tetragonal BaNi2As2(101) in No. 139, thickness t = 11.6 Å; PBEsol; electron work function 4.17 eV
clinocervantite (antimony dioxide), (001) facet, thickness t = 14.3 Å; PBEsol; electron work function 6.37 eV
AuLiGa(110) in No. 216, thickness t = 6.4 Å; RPBE+D3; electron work function 3.41 eV
rock-salt PbSe in Fm-3m, (110) surface, 6.5 Å film; PBEsol; electron work function 4.42 eV
Ta3CN2(010) in No. 44, thickness t = 13.5 Å; PBE; electron work function 4.74 eV
W in Im-3m, (111) surface, 6.4 Å film; PBE; electron work function 4.09 eV; vs lab value: work function 4.35 eV (single crystal, (111) face)
Cu3SbSe4 in I-42m, (100) surface, 8.6 Å film; PBE; electron work function 4.98 eV
rock-salt hafnium(IV) carbide(001), thickness t = 9.3 Å; PBE; electron work function 3.92 eV; vs lab value: HfC (Fm-3m): work function 3.3 eV (approximate value)